{"compound": "LaZrAsO", "space_group": "P4/nmm", "method": "r2SCAN meta-GGA", "La 5d projected DOS at the Fermi level (states/eV per La atom)": 0.18, "La 4f projected DOS at the Fermi level (states/eV per La atom)": 0.053, "Zr 4d projected DOS at the Fermi level (states/eV per Zr atom)": 1.38, "As 4s projected DOS at the Fermi level (states/eV per As atom)": 0.007, "As 4p projected DOS at the Fermi level (states/eV per As atom)": 0.27, "O 2p projected DOS at the Fermi level (states/eV per O atom)": 0.046}
{"compound": "MgHfAgIn", "space_group": "P4mm", "method": "r2SCAN meta-GGA", "Hf 5d projected DOS at the Fermi level (states/eV per Hf atom)": 1.13, "Ag 4d projected DOS at the Fermi level (states/eV per Ag atom)": 0.074, "In 5s projected DOS at the Fermi level (states/eV per In atom)": 0.10, "In 5p projected DOS at the Fermi level (states/eV per In atom)": 0.28}
{"compound": "Ba7IrAu3", "space_group": "Cm", "method": "r2SCAN meta-GGA", "Ba 5d projected DOS at the Fermi level (states/eV per Ba atom)": 0.65, "Ir 5d projected DOS at the Fermi level (states/eV per Ir atom)": 0.13, "Au 5d projected DOS at the Fermi level (states/eV per Au atom)": 0.027}
{"compound": "IrGe4", "space_group": "Ccce", "method": "r2SCAN meta-GGA", "Ir 5d projected DOS at the Fermi level (states/eV per Ir atom)": 0.17, "Ge 4s projected DOS at the Fermi level (states/eV per Ge atom)": 0.034, "Ge 4p projected DOS at the Fermi level (states/eV per Ge atom)": 0.19}
{"compound": "Pd2Ga", "space_group": "Pnma", "method": "r2SCAN meta-GGA", "Pd 4d projected DOS at the Fermi level (states/eV per Pd atom)": 0.29, "Ga 4s projected DOS at the Fermi level (states/eV per Ga atom)": 0.087, "Ga 4p projected DOS at the Fermi level (states/eV per Ga atom)": 0.41}
{"compound": "Sc2Zn16Si", "space_group": "R3m", "method": "r2SCAN meta-GGA", "Sc 3d projected DOS at the Fermi level (states/eV per Sc atom)": 0.76, "Zn 3d projected DOS at the Fermi level (states/eV per Zn atom)": 0.006, "Si 3p projected DOS at the Fermi level (states/eV per Si atom)": 0.16}
{"compound": "YScMg2Au4", "space_group": "R-3m", "method": "r2SCAN meta-GGA", "Y 4d projected DOS at the Fermi level (states/eV per Y atom)": 0.87, "Sc 3d projected DOS at the Fermi level (states/eV per Sc atom)": 0.96, "Au 5d projected DOS at the Fermi level (states/eV per Au atom)": 0.071}
{"compound": "Ba2ZnSbTe5", "space_group": "Cmc21", "method": "r²SCAN+rVV10", "Ba 5d projected DOS at the Fermi level (states/eV per Ba atom)": 0.037, "Zn 3d projected DOS at the Fermi level (states/eV per Zn atom)": 0.002, "Sb 5s projected DOS at the Fermi level (states/eV per Sb atom)": 0.15, "Sb 5p projected DOS at the Fermi level (states/eV per Sb atom)": 0.16, "Te 5s projected DOS at the Fermi level (states/eV per Te atom)": 0.009, "Te 5p projected DOS at the Fermi level (states/eV per Te atom)": 0.30}
{"compound": "U3Pd20Si6", "space_group": "Fm-3m", "method": "r2SCAN meta-GGA", "U 6d projected DOS at the Fermi level (states/eV per U atom)": 0.36, "U 5f projected DOS at the Fermi level (states/eV per U atom)": 1.39, "Pd 4d projected DOS at the Fermi level (states/eV per Pd atom)": 0.13, "Si 3p projected DOS at the Fermi level (states/eV per Si atom)": 0.23}
{"compound": "Ni4Cu3Ge", "space_group": "Pmma", "method": "r2SCAN meta-GGA", "Ni 3d projected DOS at the Fermi level (states/eV per Ni atom)": 0.59, "Cu 3d projected DOS at the Fermi level (states/eV per Cu atom)": 0.16, "Ge 4s projected DOS at the Fermi level (states/eV per Ge atom)": 0.066, "Ge 4p projected DOS at the Fermi level (states/eV per Ge atom)": 0.30}
{"compound": "MoMnPd4", "space_group": "P4/mmm", "method": "r2SCAN meta-GGA", "Mo 4d projected DOS at the Fermi level (states/eV per Mo atom)": 0.89, "Mn 3d projected DOS at the Fermi level (states/eV per Mn atom)": 0.10, "Pd 4d projected DOS at the Fermi level (states/eV per Pd atom)": 0.29}
{"compound": "BiPdS", "space_group": "P213", "method": "r2SCAN meta-GGA", "Bi 6s projected DOS at the Fermi level (states/eV per Bi atom)": 0.062, "Bi 6p projected DOS at the Fermi level (states/eV per Bi atom)": 0.16, "Pd 4d projected DOS at the Fermi level (states/eV per Pd atom)": 0.38, "S 3p projected DOS at the Fermi level (states/eV per S atom)": 0.36}
{"compound": "Sr2Fe2Ge2C", "space_group": "C2/m", "method": "r2SCAN meta-GGA", "Sr 4d projected DOS at the Fermi level (states/eV per Sr atom)": 0.24, "Fe 3d projected DOS at the Fermi level (states/eV per Fe atom)": 0.94, "Ge 4s projected DOS at the Fermi level (states/eV per Ge atom)": 0.021, "Ge 4p projected DOS at the Fermi level (states/eV per Ge atom)": 0.38, "C 2p projected DOS at the Fermi level (states/eV per C atom)": 0.14}
{"compound": "TiCuAuIn", "space_group": "F-43m", "method": "r2SCAN meta-GGA", "Ti 3d projected DOS at the Fermi level (states/eV per Ti atom)": 1.14, "Cu 3d projected DOS at the Fermi level (states/eV per Cu atom)": 0.052, "Au 5d projected DOS at the Fermi level (states/eV per Au atom)": 0.11, "In 5s projected DOS at the Fermi level (states/eV per In atom)": 0.012, "In 5p projected DOS at the Fermi level (states/eV per In atom)": 0.18}
{"compound": "Pd7GaAs2Te2", "space_group": "I4/mmm", "method": "r2SCAN meta-GGA", "Pd 4d projected DOS at the Fermi level (states/eV per Pd atom)": 0.15, "Ga 4s projected DOS at the Fermi level (states/eV per Ga atom)": 0.057, "Ga 4p projected DOS at the Fermi level (states/eV per Ga atom)": 0.18, "As 4s projected DOS at the Fermi level (states/eV per As atom)": 0.014, "As 4p projected DOS at the Fermi level (states/eV per As atom)": 0.36, "Te 5s projected DOS at the Fermi level (states/eV per Te atom)": 0.024}
{"compound": "Sc5Ge2Bi", "space_group": "I4/mcm", "method": "r2SCAN meta-GGA", "Sc 3d projected DOS at the Fermi level (states/eV per Sc atom)": 0.95, "Ge 4s projected DOS at the Fermi level (states/eV per Ge atom)": 0.004, "Ge 4p projected DOS at the Fermi level (states/eV per Ge atom)": 0.13, "Bi 6s projected DOS at the Fermi level (states/eV per Bi atom)": 0.003, "Bi 6p projected DOS at the Fermi level (states/eV per Bi atom)": 0.043}
{"compound": "CaSn2Sb2", "space_group": "R-3m", "method": "r²SCAN+rVV10", "Ca 3d projected DOS at the Fermi level (states/eV per Ca atom)": 0.019, "Sn 5s projected DOS at the Fermi level (states/eV per Sn atom)": 0.021, "Sn 5p projected DOS at the Fermi level (states/eV per Sn atom)": 0.052, "Sb 5s projected DOS at the Fermi level (states/eV per Sb atom)": 0.010, "Sb 5p projected DOS at the Fermi level (states/eV per Sb atom)": 0.037}
{"compound": "Rb3La2PaSe6", "space_group": "C2/m", "method": "r²SCAN+rVV10", "La 5d projected DOS at the Fermi level (states/eV per La atom)": 0.80, "La 4f projected DOS at the Fermi level (states/eV per La atom)": 0.085, "Pa 6d projected DOS at the Fermi level (states/eV per Pa atom)": 0.52, "Pa 5f projected DOS at the Fermi level (states/eV per Pa atom)": 2.79, "Se 4p projected DOS at the Fermi level (states/eV per Se atom)": 0.057}
{"compound": "BiSc2TeO8", "space_group": "Cmmm", "method": "r2SCAN meta-GGA", "Bi 6s projected DOS at the Fermi level (states/eV per Bi atom)": 0.29, "Bi 6p projected DOS at the Fermi level (states/eV per Bi atom)": 0.011, "Sc 3d projected DOS at the Fermi level (states/eV per Sc atom)": 0.035, "Te 5s projected DOS at the Fermi level (states/eV per Te atom)": 0.007, "Te 5p projected DOS at the Fermi level (states/eV per Te atom)": 0.001, "O 2p projected DOS at the Fermi level (states/eV per O atom)": 0.091}
{"compound": "La3AuGa3Ge2", "space_group": "P-62m", "method": "r2SCAN meta-GGA", "La 5d projected DOS at the Fermi level (states/eV per La atom)": 0.64, "La 4f projected DOS at the Fermi level (states/eV per La atom)": 0.086, "Au 5d projected DOS at the Fermi level (states/eV per Au atom)": 0.21, "Ga 4s projected DOS at the Fermi level (states/eV per Ga atom)": 0.095, "Ga 4p projected DOS at the Fermi level (states/eV per Ga atom)": 0.30, "Ge 4s projected DOS at the Fermi level (states/eV per Ge atom)": 0.035}
{"compound": "La2Cu4Zn5", "space_group": "Fmmm", "method": "r2SCAN meta-GGA", "La 5d projected DOS at the Fermi level (states/eV per La atom)": 0.98, "La 4f projected DOS at the Fermi level (states/eV per La atom)": 0.10, "Cu 3d projected DOS at the Fermi level (states/eV per Cu atom)": 0.081, "Zn 3d projected DOS at the Fermi level (states/eV per Zn atom)": 0.008}
{"compound": "ZnMnTiS4", "space_group": "Imma", "method": "r2SCAN meta-GGA", "Zn 3d projected DOS at the Fermi level (states/eV per Zn atom)": 0.008, "Mn 3d projected DOS at the Fermi level (states/eV per Mn atom)": 0.37, "Ti 3d projected DOS at the Fermi level (states/eV per Ti atom)": 0.76, "S 3p projected DOS at the Fermi level (states/eV per S atom)": 0.18}
{"compound": "HfPd5Ge", "space_group": "P4/mmm", "method": "r2SCAN meta-GGA", "Hf 5d projected DOS at the Fermi level (states/eV per Hf atom)": 0.12, "Pd 4d projected DOS at the Fermi level (states/eV per Pd atom)": 0.11, "Ge 4s projected DOS at the Fermi level (states/eV per Ge atom)": 0.067, "Ge 4p projected DOS at the Fermi level (states/eV per Ge atom)": 0.35}
{"compound": "Ca8IrIn2", "space_group": "C2/m", "method": "r2SCAN meta-GGA", "Ca 3d projected DOS at the Fermi level (states/eV per Ca atom)": 0.65, "Ir 5d projected DOS at the Fermi level (states/eV per Ir atom)": 0.17, "In 5s projected DOS at the Fermi level (states/eV per In atom)": 0.024, "In 5p projected DOS at the Fermi level (states/eV per In atom)": 0.90}
{"compound": "ScZr2", "space_group": "C2/c", "method": "r2SCAN meta-GGA", "Sc 3d projected DOS at the Fermi level (states/eV per Sc atom)": 0.85, "Zr 4d projected DOS at the Fermi level (states/eV per Zr atom)": 0.81}
{"compound": "PdAu14Ga", "space_group": "Amm2", "method": "r2SCAN meta-GGA", "Pd 4d projected DOS at the Fermi level (states/eV per Pd atom)": 0.34, "Au 5d projected DOS at the Fermi level (states/eV per Au atom)": 0.094, "Ga 4s projected DOS at the Fermi level (states/eV per Ga atom)": 0.11, "Ga 4p projected DOS at the Fermi level (states/eV per Ga atom)": 0.56}
{"compound": "ZrV2Mn3", "space_group": "P4/mmm", "method": "r2SCAN meta-GGA", "Zr 4d projected DOS at the Fermi level (states/eV per Zr atom)": 0.83, "V 3d projected DOS at the Fermi level (states/eV per V atom)": 0.42, "Mn 3d projected DOS at the Fermi level (states/eV per Mn atom)": 0.32}
{"compound": "BaZnInSn2", "space_group": "I-4m2", "method": "r2SCAN meta-GGA", "Ba 5d projected DOS at the Fermi level (states/eV per Ba atom)": 0.22, "Zn 3d projected DOS at the Fermi level (states/eV per Zn atom)": 0.004, "In 5s projected DOS at the Fermi level (states/eV per In atom)": 0.090, "In 5p projected DOS at the Fermi level (states/eV per In atom)": 0.22, "Sn 5s projected DOS at the Fermi level (states/eV per Sn atom)": 0.047, "Sn 5p projected DOS at the Fermi level (states/eV per Sn atom)": 0.18}
{"compound": "Ni2Au", "space_group": "Fd-3m", "method": "r2SCAN meta-GGA", "Ni 3d projected DOS at the Fermi level (states/eV per Ni atom)": 1.00, "Au 5d projected DOS at the Fermi level (states/eV per Au atom)": 0.15}
{"compound": "MoNiGa", "space_group": "Imma", "method": "r2SCAN meta-GGA", "Mo 4d projected DOS at the Fermi level (states/eV per Mo atom)": 0.76, "Ni 3d projected DOS at the Fermi level (states/eV per Ni atom)": 0.68, "Ga 4s projected DOS at the Fermi level (states/eV per Ga atom)": 0.018, "Ga 4p projected DOS at the Fermi level (states/eV per Ga atom)": 0.13}
{"compound": "La3In", "space_group": "P63/mmc", "method": "r2SCAN meta-GGA", "La 5d projected DOS at the Fermi level (states/eV per La atom)": 1.13, "La 4f projected DOS at the Fermi level (states/eV per La atom)": 0.13, "In 5s projected DOS at the Fermi level (states/eV per In atom)": 0.029, "In 5p projected DOS at the Fermi level (states/eV per In atom)": 0.27}
{"compound": "Ba2Sr4Bi3F2", "space_group": "I4/mmm", "method": "r²SCAN+rVV10", "Ba 5d projected DOS at the Fermi level (states/eV per Ba atom)": 1.41, "Sr 4d projected DOS at the Fermi level (states/eV per Sr atom)": 0.38, "Bi 6s projected DOS at the Fermi level (states/eV per Bi atom)": 0.006, "Bi 6p projected DOS at the Fermi level (states/eV per Bi atom)": 0.047, "F 2p projected DOS at the Fermi level (states/eV per F atom)": 0.029}